Formula  Space group  Theory  Computed band-gap energy [eV]  experimental value
AlVO4  Cmm2  DD-RSH-CAM  4.0  -
InS  Pnnm  HSE  2.5  band gap 2.07 eV (orthorhombic, 4.2 K)
Sr2AuP  Fm-3m  HSE  0.9  -
2H-MoTe2  P63/mmc  r2SCAN+rVV10  0.9  band gap 1.0 eV (2H, bulk, indirect)